GeSiCSn in P3m1 by r2SCAN (remark: without LO-TO splitting) -> highest optical phonon frequency at Γ 700 cm-1